Calculated properties

HSE06 predicts that RbNa2AgS2 (Pnnm) has a heat of formation of -0.9 eV/atom.
EAM (force field) predicts that tetragonal Pt-Au-Al compound Pt$_{2}$AuAl (P4/mmm, tetragonal) has a softest optical mode frequency at q = 0 (negative if unstable) of 79.29 cm⁻¹.
HSE06 gives tetragonal Mg-Al-In compound MgAlIn$_{2}$ (I$\bar{4}$m2, tetragonal) (-1.5% biaxial strain in the (001) plane) a theoretical band gap E$_{g}$ of 0.0 eV.
HSE06 gives tetragonal KAg$_{2}$PSe$_{4}$ (I$\bar{4}$2m, tetragonal) (on the lattice of KAg2PS4) a mean distance to the closest neighbouring atom of 2.388 Å and an average first-shell bond length around the Se site of 2.170 Å.
PBEsol gives Zr3Ti5N4 (Imm2) a density of states within about 0.4 eV of the Fermi energy of 0.540 states/eV per atom, a G$_{Hill}$ of 113.3 GPa, an isotropic Young's modulus in the Voigt–Reuss–Hill (VRH) scheme of 286.5 GPa, a highest Γ-point phonon frequency of the simulation cell of 611.4 cm⁻¹, a mixing enthalpy with respect to P42/mnm Zr$_{2}$N and P42/mnm Ti$_{2}$N of 42.62 meV per atom and a Poisson's ratio from the Hill-averaged bulk and shear moduli of 0.265.
WC predicts that monoclinic Sr-Ca-Pt-Ga compound Sr$_{3}$CaPt$_{4}$Ga$_{2}$ (C2, monoclinic) has a density of states within about 0.4 eV of the Fermi energy of 0.444 states/eV per atom.
PBEsol gives orthorhombic La-Pd compound La$_{2}$Pd$_{3}$ (Immm, orthorhombic) (remark: without LO-TO splitting) a highest phonon wavenumber at q = 0 (without LO–TO splitting) of 199 cm⁻¹.
HISS gives AgCoPd2As2 (P-4m2) (on the lattice of RhCoPd2As2) (remark: doubtful: the cell isn't fully relaxed) a total magnetic moment per atom of 0.3 μB/atom.
r2SCAN gives AlB2-type manganese diboride (+1.5% uniaxial strain along [1-100]) a total magnetic moment per atom of 0.0 μB/atom. Measurements on unstrained MnB2 (AlB2 type, P6/mmm) find a saturation moment per atom of 0.0833 μB (bulk magnetic measurements).
PET-OMAD-S (machine-learned potential) gives rhombohedral Ge$_{9}$Si$_{5}$ (R3m, rhombohedral) (remark: without LO-TO splitting) a highest phonon wavenumber at q = 0 (without LO–TO splitting) of 459 cm⁻¹.
HSE06 gives monoclinic In-Bi-Pt compound In$_{3}$BiPt (Cm, monoclinic) a theoretical band gap E$_{g}$ of 0.0 eV.
r2SCAN gives orthorhombic lanthanum rhenium silicide (LaReSi$_{2}$) (Cmcm, orthorhombic) a density of states within about 0.2 eV of the Fermi energy of 0.489 states/eV per atom.